Cs2NaLiZn2Se4 in C222
functional: r2SCAN+SOC
effective mass of electrons: 0.23 m0